Calculated properties

crystal, space group, system, theory, phonon thermal conductivity in the a direction inside one 100 nm grain [W m-1 K-1], "single-grain lattice thermal conductivity κl (b axis, 100 nm grain) [W m-1 K-1]", intragrain lattice thermal conductivity along c for a grain size of 100 nm [W m-1 K-1]
Sr₅SeS₄, "C2/m, monoclinic", for T = 300 K, r2SCAN+rVV10, 4.3, 5.0, 4.4
tetragonal Al₂S₃, -, for T = 600 K, DFT (r2SCAN), 2.5, 2.5, 2.2
tavorite V(PO₄)F, -, for T = 300 K, r2SCAN+U, 8.2, 3.4, 7.8
BaNbO2N, P4mm, at 600 K, DFT (r2SCAN), 4.5, 4.5, 3.0
AgMnO₂, "C2/m, monoclinic", for T = 600 K, r2SCAN+U, 3.2, 12, 6.9
LaSb₅O₁₂, "R3̄m, rhombohedral", for T = 300 K, DFT (r2SCAN), 3.9, 3.9, 2.2
AlSbO₄, "I4₁md, tetragonal", for T = 600 K, DFT (r2SCAN), 7.7, 7.7, 8.9
CaBi₂O₄, "C2/m, monoclinic", for T = 300 K, r2SCAN+rVV10, 1.8, 5.3, 2.4